Simulation summary

Within r2SCAN meta-GGA, an oxygen interstitial defect in intermetallic Zr₆CoBi₂ (P6̄2m) is found to have a binding energy for single-O insertion of 4.61 eV, a volume occupied by a single inserted O atom of 11.0 Å^3 and a net spin moment change of the simulation cell after inserting one oxygen atom of 0.53 Bohr magnetons.
OF2 (Pnma) was studied in HSE06 hybrid DFT, where its calculated lowest direct bandgap equals 5.63 eV.
ordered BeGeAs₀.₅P₁.₅(100) surface (C2) was studied in r2SCAN meta-GGA, where its specific surface energy equals 1.16 J/m^2.
intermetallic Gd₃Al (Pm3̄m) was studied in r2SCAN meta-GGA, where its formation energy of the most stable exchange antisite pair equals 1.60 eV.
Within an optimally tuned hybrid (PBE-based), ZrSi26C27 (F-43m) is found to have an optimally tuned short-range exact-exchange fraction of 19.3 % and a quadratic spread of the Wannier function used to tune the functional of 2.89 Å².
Within r2SCAN meta-GGA, intermetallic Fe₇Co₄Ga (C2/m) is found to have a density ρ of 8.32 g/cm3, an energy relative to the most stable decomposition products of 21 meV per atom, an E_coh of 4.70 eV per atom and a total DOS at the Fermi energy of 0.30 per eV per atom.
Within HSE06, as a correction to r²SCAN+rVV10, BiSbTeSe₂(0001) surface (R3m) (remark: from the mean of two unlike faces) is found to have an IP (HSE06) of 4.96 eV and an E_vac − E_CBM (HSE06, most stable face) of 4.44 eV.
Within r²SCAN+rVV10, intermetallic La₂Ni₂In (Pbam) is found to have a magnetic moment of 0.00 Bohr magnetons per atom.
intermetallic Ag₃Au₃In (P6₃/m) was studied in r2SCAN meta-GGA, where its density ρ equals 13.66 g/cm3, its energy relative to the most stable decomposition products equals 16 meV per atom and its E_coh equals 3.15 eV per atom.
Within r2SCAN meta-GGA, the (010) surface of K2SiAs2 (Ibam) is found to have an ionization potential (IP) of 2.66 eV.
Cr3Si-type Mo₃Si was studied in r2SCAN meta-GGA, where its average vacancy-set energy equals 2.41 eV.
Within rev-vdW-DF2, tantalum platinum telluride (TaPtTe₅) (Cmcm) is found to have a formation energy per atom of -0.33 eV per atom.
alpha-Si₃N₄ (P31c) was studied in HSE06 hybrid DFT, where its magnetic moment equals 0.00 Bohr magnetons per atom.
zirconium oxide (Zr₄O) (R3̄) was studied in r2SCAN meta-GGA, where its shear modulus μ equals 60 GPa and its elastic modulus (E) equals 156 GPa.
Within r²SCAN+rVV10, AgCdInPo₃ (Cm) is found to have a shear modulus μ of 10 GPa and an elastic modulus (E) of 27 GPa.
rubidium praseodymium telluride (RbPrTe₄) (P4/nbm) (carriers: electrons) was studied in HSE06 hybrid DFT (remark: without spin-orbit coupling), where its min[E_CB2(k) − E_CB1(k)] for k near the CBM (HSE06, up to 5 eV) equals 0.25 eV.